Calculated properties

DD-r²SCANH gives Ca4As2HBr [No. 166] a calculated band gap of 2.5 eV.
hybrid DFT (HSE06) gives LiCd2InSe4 [I-42m] (+3% biaxial strain in the (001) plane, other dimensions held) a calculated band gap of 1.9 eV.
DFT (r2SCAN) gives Pt3FeB4 [No. 25] a calculated band gap of 0.0 eV.
hybrid DFT (HSE06) gives Bi2BaO4 [No. 227] a calculated band gap of 2.3 eV.
DFT (PBEsol) predicts that TiCdAg2SSe3 [No. 38] has a calculated band gap of 0.2 eV.
DFT (PBEsol) predicts that CuAuO [No. 11] ((100)-plane biaxial strain: +0.5%) has a calculated band gap of 0.2 eV.
SCAN+rVV10 gives Ca4SnGeTe6 [C2/m] a calculated band gap of 1.1 eV.
MS0 predicts that Ni2Ge [No. 129] ((001)-plane biaxial strain: -1%) has a calculated band gap of 0.0 eV.
DFT-LDA predicts that CuOI [No. 33] (remark: doubtful: the gap is so narrow that the bands may be crossed or inverted) has a calculated band gap of 0.1 eV.
hybrid DFT (HSE06) gives In3AlRh2Ir2Fe4Hf4 [No. 42] (remark: doubtful) a calculated band gap of 0.6 eV.
PBEsol+SOC gives Fe3DyB2 [No. 191] a calculated band gap of 0.0 eV.
hybrid DFT (HSE06) predicts that Co8W2NbTa [No. 156] has a calculated band gap of 0.0 eV.